tetragonal Cs2PaBr5F in I4mm; HSE06; computed band gap: 3.3 eV
tetragonal Zr4MoIn3 in P4/mmm; r2SCAN; electrons per atom (filled shells, In 5p): 2.3; band centre from the Fermi level (filled shells, In 5p): -2.75 eV
tetragonal MgIrAl5 in P4/mmm; r2SCAN; field gradient Vzz (Mg): 0.20 ×10²¹ V/m²; field gradient's asymmetry (Mg): 0.00; quadrupole coupling size (Mg): 0.962 MHz; highest NQR line (Mg): 0.289 MHz
cubic ordered GaSb0.125As0.875 in F-43m; r2SCAN; distance to the next valence band: 0.00 eV
tetragonal V2CoIr2CuAl2 in P-4m2; r2SCAN; permittivity at 633 nm (ε1): 11; permittivity at 633 nm (ε2): 15
triclinic Mg6Ni in P-1; r2SCAN; formation energy: 0.0 eV per atom
monoclinic LaYCr2C3 in Cm; r2SCAN; electrons per atom (filled shells, C 2p): 3.2; band centre from the Fermi level (filled shells, C 2p): -3.47 eV
trigonal RhPCl2 in P3m1; r2SCAN+rVV10; elastic constant (C11): 122 GPa; elastic constant (C12): 42.5 GPa; elastic constant (C13): 13.2 GPa; elastic constant (C33): 48.2 GPa; elastic constant (C44): 7.5 GPa; elastic constant (C14): -3.4 GPa
monoclinic La6As5S in C2/m; r2SCAN+rVV10; mean Bader charge (La): 1.67 e; mean Bader charge (As): -1.71 e; mean Bader charge (S): -1.44 e
tetragonal Ca2Pt4ZnGe3 in P-4m2; r2SCAN; resistivity times mean free path along worst axis: 30.3 ×10⁻¹⁶ Ω m²
rhombohedral Sc4PdAgGa2 in R-3m; r2SCAN; reflectance (450 nm): 38 %; reflectance (550 nm): 42 %; reflectance (633 nm): 42 %; reflectance (650 nm): 42 %
HfRhPt in P63/mmc; r2SCAN; unscreened plasma energy of free electrons: 3.85 eV; least unscreened plasma energy over polarisations: 3.70 eV; lowest plasmon: 22.17 eV; sunlight absorbed by an opaque piece: 46 %; daylight through a 10 nm film: 18 %; width of hyperbolic range: 0.00 eV
monoclinic Hf4FeCoP2 in Pm; r2SCAN; field gradient Vzz (Fe): 5.82 ×10²¹ V/m²; field gradient's asymmetry (Fe): 0.40; field gradient Vzz (Co): -2.63 ×10²¹ V/m²; field gradient's asymmetry (Co): 0.90; quadrupole coupling size (Co): 26.7 MHz; highest NQR line (Co): 5.22 MHz
Cu8SiS6 in Pmn21; r2SCAN; mean Bader basin volume (Cu): 12.7 Å³; mean Bader basin volume (Si): 5.3 Å³; mean Bader basin volume (S): 20.7 Å³
cubic YScIrCu in F-43m; r2SCAN; absorption of a small sphere in water (400 to 700 nm): 21 μm²/μm³; absorption of a small sphere in water (700 to 1350 nm): 8.6 μm²/μm³
monoclinic SrMg11Pd in C2/m; r2SCAN; width of hyperbolic range: 0.00 eV; mean interband ε2 from 800 to 2500 nm: 49
orthorhombic Ba2Si2Te5 in Pna2_1; r2SCAN+rVV10; band centre from the valence band top (filled shells, Te 5p): -1.99 eV
orthorhombic Sr2Ca3Mg3 in Immm; r2SCAN; bulk modulus: 19 GPa
Sr2Sb3 in P21/c; r2SCAN+rVV10; volume: 33 Å³ per atom
monoclinic NiV4S8 in C2/m; r2SCAN; mean Bader basin volume (Ni): 10.4 Å³; mean Bader basin volume (V): 9.0 Å³; mean Bader basin volume (S): 21.8 Å³
BaPuCl6 in R-3; r2SCAN+rVV10; net magnetic moment: 0.5 μB per atom
orthorhombic Sc5Te2 in Cmcm; r2SCAN; elastic constant (C11): 90.4 GPa; elastic constant (C12): 47.5 GPa; elastic constant (C13): 64.4 GPa; elastic constant (C22): 140 GPa; elastic constant (C23): 44.1 GPa; elastic constant (C33): 91.3 GPa
triclinic Cs3Ga3V4O16 in P-1; r2SCAN; distance to the next valence band: 0.13 eV
KLaO2 in R-3m; GW (G0W0@r2SCAN); computed band gap: 5.9 eV